DFT results

the aqueous equilibrium [Hg(SO4)(H2O)5] + SO4²⁻ ⇌ [Hg(SO4)2(H2O)4]²⁻ + H2O (ligand, in any protonation state: sulfate) was studied in PBE0-D3(BJ)/SMD//B3LYP-D4 with no outer waters (remark: the same calculation in ωB97M-V/SMD missed its lab check; the method's mean absolute error on like measurements is 10.0 log units), where its log10 K_assoc at T = 25 °C equals 8.2.
Within ωB97M-V/SMD//B3LYP-D4 with 12 explicit outer waters, the aqueous equilibrium [Hg(C3H3O4)(OH)(H2O)2] + C3H2O4²⁻ ⇌ [Hg(C3H2O4)2(H2O)2]²⁻ + H2O (ligand, in any protonation state: malonate) (remark: this method missed its lab check; the method's mean absolute error on like measurements is 2.5 log units) is found to have a log10 K_assoc at T = 25 °C of 2.6 and a standard Gibbs free energy of reaction at 25 °C of -14.8 kJ/mol.
Within r2SCAN-D4/SMD//B3LYP-D4 with no outer waters, the solution-phase step [Sn(C3H4N2)(H2O)3]²⁺ + C3H4N2 → [Sn(C3H4N2)2(H2O)3]²⁺ (solvent: water) (ligand, in any protonation state: pyrazole) (remark: the same calculation in ωB97M-V/SMD missed its lab check; the method's mean absolute error on like measurements is 10.1 log units) is found to have a log10 K_assoc at T = 25 °C of 0.2.
Within ωB97M-V/SMD//B3LYP-D4 with 12 explicit outer waters, the aqueous equilibrium [Y(SO4)(H2O)7]⁺ + SO4²⁻ ⇌ [Y(SO4)2(H2O)6]⁻ + H2O (ligand, in any protonation state: sulfate) (remark: this method missed its lab check; the method's mean absolute error on like measurements is 2.5 log units) is found to have a log10 K_assoc at T = 25 °C of 4.8 and a standard Gibbs free energy of reaction at 25 °C of -27.2 kJ/mol.
the aqueous equilibrium [Mn(C3H4N2)(H2O)5]²⁺ + C3H4N2 ⇌ [Mn(C3H4N2)2(H2O)4]²⁺ + H2O (ligand, in any protonation state: imidazole) was studied in LC-ωPBE-D3(BJ)/SMD//B3LYP-D4 with no outer waters (remark: the same calculation in ωB97M-V/SMD missed its lab check; the method's mean absolute error on like measurements is 10.4 log units), where its log10 K_assoc at T = 25 °C equals 3.0.
Within r2SCAN-D4/SMD//B3LYP-D4 with no outer waters, the aqueous equilibrium [Co(C3H2O4)(H2O)4]⁺ + C3H2O4²⁻ ⇌ [Co(C3H2O4)2(H2O)2]⁻ + 2 H2O (ligand, in any protonation state: malonate) (remark: the same calculation in ωB97M-V/SMD missed its lab check; the method's mean absolute error on like measurements is 10.1 log units) is found to have a log10 K_assoc at T = 25 °C of 22.9.
the aqueous complexation reaction [Bi(C3H4N2)(H2O)7]3+ + C3H4N2 = [Bi(C3H4N2)2(H2O)6]3+ + H2O (ligand, in any protonation state: imidazole) was studied in PBE0-D3(BJ)/SMD//B3LYP-D4 with no outer waters (remark: the same calculation in ωB97M-V/SMD missed its lab check; the method's mean absolute error on like measurements is 10.0 log units), where its log10 K_assoc at T = 25 °C equals 2.8.
the aqueous equilibrium [Pt(C3H4N2)(H2O)3]²⁺ + C3H4N2 ⇌ [Pt(C3H4N2)2(H2O)2]²⁺ + H2O (ligand, in any protonation state: imidazole) was studied in r2SCAN-D4/SMD//B3LYP-D4 with no outer waters (remark: the same calculation in ωB97M-V/SMD missed its lab check; the method's mean absolute error on like measurements is 10.1 log units), where its log10 K_assoc at T = 25 °C equals 16.1.
Within PBE0-D3(BJ)/SMD//B3LYP-D4 with 12 explicit outer waters, the aqueous equilibrium [Fe(H2O)6]³⁺ + C6H8N3O2⁻ ⇌ [Fe(C6H9N3O2)(OH)(H2O)3]²⁺ + 2 H2O (ligand, in any protonation state: L-histidinate) (remark: the same calculation in ωB97M-V/SMD missed its lab check; the method's mean absolute error on like measurements is 3.3 log units) is found to have a log10 K_assoc at T = 25 °C of 13.0.
Within LC-ωPBE-D3(BJ)/SMD//B3LYP-D4 with no outer waters, the equilibrium [Mo(H2O)6]³⁺ + C2H4O7P2⁴⁻ ⇌ [Mo(C2H5O7P2)(OH)(H2O)3]⁻ + 2 H2O in aqueous solution (ligand, in any protonation state: 1-hydroxyethane-1,1-diphosphonate) (remark: the same calculation in ωB97M-V/SMD missed its lab check; the method's mean absolute error on like measurements is 10.4 log units) is found to have a log10 K_assoc at T = 25 °C of 48.7.
the reaction [Ce(C3H2O4)(H2O)8]⁺ + C3H2O4²⁻ ⇌ [Ce(C3H2O4)2(H2O)4]⁻ + 4 H2O in aqueous solution (ligand, in any protonation state: malonate) was studied in ωB97M-V/SMD//B3LYP-D4 with no outer waters (remark: this method missed its lab check; the method's mean absolute error on like measurements is 9.3 log units), where its log10 K_assoc at T = 25 °C equals 12.4 and its standard Gibbs free energy of reaction at 25 °C equals -70.6 kJ/mol.
Within ωB97M-V/SMD//B3LYP-D4 with 12 explicit outer waters, the aqueous equilibrium [Co(NO3)2(H2O)3] + NO3⁻ ⇌ [Co(NO3)3(H2O)3]⁻ (ligand, in any protonation state: nitrate) (remark: this method missed its lab check; the method's mean absolute error on like measurements is 2.5 log units) is found to have a log10 K_assoc at T = 25 °C of 0.2 and a standard Gibbs free energy of reaction at 25 °C of -1.3 kJ/mol.